Computed values

HfZr2N (Cmc21), dilute Nb solute / r²SCAN / enthalpy of solution of Nb 0.46 eV / enthalpy of solution of Nb at saturation 0.46 eV / change in supercell volume due to one Nb atom -4.3 Å3
Ti2HfC3 (Immm, #71), dilute solid solution of niobium / r²SCAN / enthalpy of solution of Nb -1.94 eV / enthalpy of solution of Nb at saturation -0.34 eV / change in supercell volume due to one Nb atom -2.8 Å3